DFT results

bixbyite indium sesquioxide, sodium-on-indium substitution, C2 site of the In sublattice, net charge -2; DFT (PBEsol); separation between the sodium atom and each of its 2 nearest oxygen atoms: 2.24 angstrom; harmonic sodium–oxygen stretch constant for the 2 closest oxygen atoms: 2.2 eV/Å²; 3rd to 4th shortest Na–O interatomic distance: 2.36 angstrom; Na–O stretching force constant for the 3rd to 4th nearest O atoms: 1.0 eV/Å²; Na–O distance (5th to 6th nearest O atoms): 2.40 angstrom; Na–O stretching force constant for the 5th to 6th nearest O atoms: 0.7 eV/Å²